First-principles data

Formula; System; Method; Remark; Most-stable-site segregation energy, bulk TiSi2 same-site reference, negative when bound [eV]
W substituting for Si at the (011) twin boundary in C54 TiSi2; 0.88 solute atoms per nm², with a the shortest axis and c the longest; GGA-PBEsol; not checked against measurements; -0.31